DFT results

Calculations on a boron-on-fluorine substitution (BF) in α-AlF3 with DD-RSH-CAM (remark: this charge state isn't settled) yield a nearest-neighbour B–F distance, charge state 0 of 1.69 Å, an off-center displacement of B (charge state 0) of 0.75 Å, a nearest-neighbour B–Al distance, charge state -1 of 2.00 Å, an off-center displacement of B (charge state -1) of 0.56 Å, a nearest-neighbour B–Al distance, charge state -2 of 2.01 Å and an off-center displacement of B (charge state -2) of 0.76 Å. With DFT (r2SCAN), we obtain for a boron-on-calcium substitution (BCa) in CaF2 (Fm-3m) a nearest-neighbour B–F distance, charge state +1 of 1.42 Å, an off-center displacement of B (charge state +1) of 0.03 Å, a nearest-neighbour B–F distance, charge state -1 of 1.30 Å, an off-center displacement of B (charge state -1) of 1.29 Å, a nearest-neighbour B–F distance, charge state -2 of 1.32 Å and an off-center displacement of B (charge state -2) of 1.46 Å.